Compound; Case; Functional; Remark; Result
the reaction RhCp(CO)2* → RhCp(CO)* + CO* on Rh(211); -; r2SCAN+rVV10//rev-vdW-DF2; "the same calculation in rev-vdW-DF2 missed its lab check; a bond is so stretched that an adsorbate may be little more than its pieces; a lower path, on which other bonds change too, may exist; the barrier may be far too high, as the path may not begin at the reactant's lowest pose; it probably has a faster way to split; the slab's lower magnetic state isn't used"; activation barrier from the adsorbed reactant 0.71 eV
dissociation step *CC(O)O → *CO2 + *C on the (0001) facet of Ru; -; rev-vdW-DF2; this method missed its lab check; activation barrier from the adsorbed reactant 0.46 eV
the reaction Al(CH3)2Cl* → Al(CH3)2* + Cl* on Mo(110); -; optB88-vdW//rev-vdW-DF2; "the same calculation in rev-vdW-DF2 missed its lab check; it probably has a faster way to split"; "activation barrier from the adsorbed reactant 0.01 eV; energy of the transition state relative to the gas-phase reactant -1.95 eV"
the reaction Co(tmeda)Cl* → CoCl* + tmeda* on Co/Si-terminated CoSi(100); tmeda: tetramethylethylenediamine; r2SCAN+rVV10//rev-vdW-DF2; "the same calculation in rev-vdW-DF2 missed its lab check; the energy of spin polarization is rev-vdW-DF2's; the barrier may be far too high, as the path may not begin at the reactant's lowest pose; DFT didn't follow the whole path; the slab's lower magnetic state isn't used"; activation barrier from the adsorbed reactant 0.97 eV
reaction Al(C2H5)3* → Al(C2H5)2* + C2H5* on Al-terminated γ-TiAl(110); -; r2SCAN+rVV10//rev-vdW-DF2; "the same calculation in rev-vdW-DF2 missed its lab check; it probably has a faster way to split; the slab's lower magnetic state isn't used; a reactant or product has no intact minimum"; "activation barrier from the adsorbed reactant 0.03 eV; energy of the transition state relative to the gas-phase reactant -1.31 eV"
reaction TiCp2* → Ti(Cp)* + (Cp)* on Si-terminated C54-TiSi2(111); -; rev-vdW-DF2; "this method missed its lab check; DFT didn't follow the whole path"; activation barrier from the adsorbed reactant 0.81 eV
reaction Ti(N(CH3)2)2(NH)* → Ti(N(CH3)2)(NH)* + N(CH3)2* on N/Ti-terminated TiN(100); -; RPBE//rev-vdW-DF2; -; activation barrier from the adsorbed reactant 1.83 eV
the reaction CF3CO* → CCF3* + O* on Ir(111); -; RPBE//rev-vdW-DF2; -; activation barrier from the adsorbed reactant 1.62 eV